| Formula | Case | Functional | Remark | Result |
|---|---|---|---|---|
| a-ZrSiO$_{4}$ | reaction Zr-O + NH3 → Zr-NH2 + H-O of one molecule with one Zr-O bond, at one 2.24 Å bond picked as typical, with the attacked Zr bonded to 6 O, and the leaving O to 1 Si and 2 Zr at angles of 106° and 129° to the bond | transition-state theory on r2SCAN+rVV10 | not checked against measurements; a learned potential made the glass; other bonds change too; includes the molecule's move from another atom, where it may react more easily; the attacked bond doesn't fully break; no tunnelling or back reaction | base-10 logarithm of the ZPE-inclusive rate prefactor in s⁻¹ at 25 °C 12.3; base-10 logarithm of the ZPE-inclusive rate prefactor in s⁻¹ at 400 °C 12.0; base-10 logarithm of the ZPE-inclusive rate prefactor in s⁻¹ at 900 °C 11.8 |
| a-Nb$_{2}$O$_{5}$ | reaction Nb-O + H2S → Nb-SH + H-O of one molecule with one Nb-O bond, at one 1.86 Å bond picked as typical, with the attacked Nb bonded to 6 O, and the leaving O to 2 Nb at an angle of 145° to the bond | PBE0-D3(BJ) on r2SCAN+rVV10 geometries | a learned potential made the glass; the molecule splits at another bond first | computed supercell band gap at Γ in the product state 3.77 eV |